First-principles data

scandium orthophosphate [P2_1/c, #14] was studied in hybrid DFT (HSE06) (remark: doubtful), where its effective mass of electrons equals 0.83 m_0.
Si7C [P-4m2] (-0.5% biaxial strain in the (001) plane) was studied in MS1, where its mean atomic volume equals 17.3 Å³/atom.
W2TiMoTe8 [P-6m2, #187] (-0.75% strain applied along the [11-20] axis) was studied in r2SCAN+rVV10 (remark: without LO-TO splitting), where its highest Γ-point phonon frequency equals 298 cm⁻¹.
KSe4S4 [I-4, #82] was studied in DFT-LDA (remark: doubtful: it includes the strain energy of another functional's geometry), where its alloy formation enthalpy from the I-4m2 parent compounds KS8 and KSe8 equals 23.64 meV atom⁻¹.
Within LDA (VWN), ScTiCo4 [F-43m] is found to have an electronic density of states near the Fermi level (within about 0.2 eV) of 1.111 states/eV per atom.
Within DFT (r2SCAN), Ca2NI [P63/mmc] (+3% biaxial strain in the (10-10) plane, other dimensions held) (remark: without LO-TO splitting) is found to have a highest Γ-point phonon frequency of 449 cm⁻¹.
When unstrained GeO2 (rutile, P42/mnm) is measured, the band gap is 4.68 eV. α-cristobalite germanium oxide [P4_12_12, #92] (+2% (110) biaxial strain) was studied in DFT (PBEsol), where its calculated direct band gap equals 3.376 eV.
Within HISS, Ca2Ag3 [P-3m1] is found to have a frequency of the lowest Γ-point optical mode (negative values denote imaginary frequencies) of 60.42 cm⁻¹.
Within DFT (PBEsol), thallium tantalum selenide [I-43m, #217] (in the Tl3TaS4 lattice) is found to have a frequency of the lowest Γ-point optical mode (negative values denote imaginary frequencies) of 22.63 cm⁻¹.
Ba3La [Cmmm] was studied in hybrid DFT (HSE06), where its Debye temperature from elastic wave velocities equals 115.0 K.
BeZn2Ge3As6 [C2] was studied in DFT (r2SCAN), where its frequency of the lowest Γ-point optical mode (negative values denote imaginary frequencies) equals 78.99 cm⁻¹.
CsIrSe2 [R-3m] (on the lattice of CsIrS2) was studied in hybrid DFT (HSE06), where its calculated direct band gap equals 2.166 eV.
Fr2CdH4 [I4/mmm, #139] (under +1.8% shear between [001] and [110]) was studied in DFT (PBEsol), where its frequency of the lowest Γ-point optical mode (negative values denote imaginary frequencies) equals -59.10 cm⁻¹.
Be2Mg2Se3Te [R3m, #160] (uniaxially strained by +2% along [1-100], zero transverse strain) was studied in DD-RSH-CAM, where its calculated direct band gap equals 2.594 eV.
HgGaBr4 [P-1] (at 3 GPa) was studied in HSE06+D3(BJ), where its frequency of the lowest Γ-point optical mode (negative values denote imaginary frequencies) equals 23.20 cm⁻¹.
Within hybrid DFT (HSE06), In4GaP5 [R3m, #160] (remark: doubtful: it includes the strain energy of another functional's geometry) is found to have an E_form of -0.35 eV per atom.